| crystal | symmetry | system | functional | result |
|---|---|---|---|---|
| Li3Mg | No. 225 | - | WC | mean density of states in a window of roughly ±0.2 eV centred on EF 0.537 states/eV per atom; mean Fermi velocity ⟨vF⟩ 7.363 10⁵ m/s; G_Hill 7.02 GPa; Young's modulus (Voigt–Reuss–Hill average) 18.73 GPa; elastic stiffness c11 20.39 GPa; elastic stiffness c12 18.01 GPa |
| Cu3Au-type Ni3Pt | - | +3.6% shear strain between [110] and [001] | PBEsol | mean density of states in a window of roughly ±0.2 eV centred on EF 1.634 states/eV per atom; mean Fermi velocity ⟨vF⟩ 2.487 10⁵ m/s; near-EF spin polarization -60.94 %; maximum local spin moment 0.678 μ_B; strain energy per atom 6.695 meV/atom; stress in shear 5.141 GPa |
| CoNiP4W2 | No. 164 | - | LDA | mean density of states in a window of roughly ±0.2 eV centred on EF 0.309 states/eV per atom |
| CuFeS2 | I-4 | +1.5% uniaxial strain along [001] | optB88-vdW | mean density of states in a window of roughly ±0.2 eV centred on EF 0.282 states/eV per atom |
| Al3Fe4 | No. 139 | - | HLE17 | mean density of states in a window of roughly ±0.2 eV centred on EF 0.415 states/eV per atom; near-EF spin polarization -22.31 %; maximum local spin moment 2.512 μ_B |
| PbS2 | No. 129 | - | r²SCAN | mean density of states in a window of roughly ±0.2 eV centred on EF 0.638 states/eV per atom |
| S4Te2Ti3 | No. 164 | - | mBEEF | mean density of states in a window of roughly ±0.2 eV centred on EF 0.354 states/eV per atom |
| MnRu3Ti2 | No. 123 | on the lattice of V2MnRu3 | mBEEF | mean density of states in a window of roughly ±0.2 eV centred on EF 0.635 states/eV per atom; near-EF spin polarization 63.42 %; maximum local spin moment 3.456 μ_B |
| HfMgPtZn | No. 131 | +1.2% biaxial strain in the (001) plane | PBEsol | mean density of states in a window of roughly ±0.2 eV centred on EF 0.458 states/eV per atom; strain energy per atom 1.871 meV/atom; direction-averaged in-plane stress σip (positive for tension) 1.187 GPa |
| Hf3Rh2Ru | No. 123 | - | HSEsol | mean density of states in a window of roughly ±0.2 eV centred on EF 0.457 states/eV per atom |
| Au3Fe2Ir2Pt | No. 47 | -0.8% biaxial strain in the (010) plane | r²SCAN | mean density of states in a window of roughly ±0.2 eV centred on EF 0.690 states/eV per atom; near-EF spin polarization -52.03 %; maximum local spin moment 3.428 μ_B |
| AsCoPd | No. 129 | on the lattice of CoCuAs | HSE06 | mean density of states in a window of roughly ±0.2 eV centred on EF 0.196 states/eV per atom |
| AuIr5 | No. 123 | - | HSE06 | mean density of states in a window of roughly ±0.2 eV centred on EF 0.688 states/eV per atom |
| Cr3Ge | No. 225 | - | LDA (VWN) | mean density of states in a window of roughly ±0.2 eV centred on EF 1.077 states/eV per atom; mean Fermi velocity ⟨vF⟩ 2.599 10⁵ m/s; near-EF spin polarization -1.62 %; maximum local spin moment 0.357 μ_B |
| NbO6Pb2Ta | No. 123 | at 8 GPa | HSE06 | mean density of states in a window of roughly ±0.2 eV centred on EF 0.270 states/eV per atom |
| La5Pb4 | No. 12 | - | PBEsol | mean density of states in a window of roughly ±0.2 eV centred on EF 0.750 states/eV per atom |